{"compound": "Li2USn3Se6", "space_group": "C2/m", "method": "r²SCAN+rVV10", "mean Bader basin volume (Li) [Å³]": 4.3, "mean Bader basin volume (U) [Å³]": 21.0, "mean Bader basin volume (Sn) [Å³]": 23.2, "mean Bader basin volume (Se) [Å³]": 34.2}
{"compound": "Nd4MnOSe6", "space_group": "P63mc", "method": "r2SCAN meta-GGA", "formation energy [eV per atom]": -2.21}